compound & space group & case & theory & remark & result \\
\hline
As$_{6}$Ga$_{6}$InSb & Cm & neutral In-on-Ga antisite defect (InGa) (site 1 of 6), 42-atom cell & LDA & - & calculated energy gap between occupied and unoccupied states 0.000 eV \\
NbMoS2Se2 & Pm & neutral S vacancy (site 3 of 4), 24-atom cell & r2SCAN+rVV10 & - & average displacement of first-nearest-neighbor atoms away from the defect site 0.006 Å; maximum displacement of a host atom from its unrelaxed position 0.076 Å \\
ordered Mg$_{0.4}$Cd$_{0.6}$S (100) surface & I$\bar{4}$m2 & 6.1 Å film & HSE06 & - & specific surface energy 0.51 J m⁻² \\
W2Mo3S5Se5 & Cm & sheet, 1 layer & r2SCAN+D3(BJ) & - & calculated bandgap energy 1.70 eV \\
Si$_{2}$V & I4/mmm & Ge on the Si site ($\mathrm{Ge_{Si}}$), 1 in 18 & HSE06 & - & substitution energy E$_{sub}$ 0.63 eV \\
AuCdKSe$_{2}$ & P$\bar{1}$ & neutral Au self-interstitial ($\mathrm{Au_{i}}$), 30-atom cell & HSE06 & doubtful: a missing or small moment may come from starting with too little spin, or none & calculated widest DOS gap near the Fermi level E$_{F}$ 1.945 eV; calculated energy gap between occupied and unoccupied states 0.000 eV \\
Cr$_{3}$Cs$_{2}$KTe$_{6}$ & C2/m & - & r2SCAN+rVV10 & - & hole eff. mass (directional harmonic avg.) 0.399 m0; maximum local spin moment 3.401 μ_B \\
cubic antiperovskite Ca3GeO & Pm-3m & Ba substituting for Ca, 1 in 21 & r2SCAN+rVV10 & - & calculated energy gap between occupied and unoccupied states 0.127 eV \\
Hf$_{2}$Se$_{8}$TaZr & Pm & ultrathin sheet, 1 layer & vdW-DF-cx & - & electronic density of states near the Fermi level (within about 0.2 eV) 0.317 states/eV per atom \\
AuBi$_{2}$Sb & R$\bar{3}$m & - & EV93 & - & calculated bandgap energy 0.00 eV \\
N$_{5}$Nb$_{2}$TiZr$_{2}$ (110) surface & I4mm & 6.6 Å film & PBEsol & doubtful: the cell's symmetry or starting geometry may have kept it from a lower structure & WF 2.67 eV \\
AuInTe2 & P21 & (100) surface, 20.5 Å film & optB88-vdW & doubtful: it includes the strain energy of another functional's geometry & specific surface energy 0.19 J m⁻² \\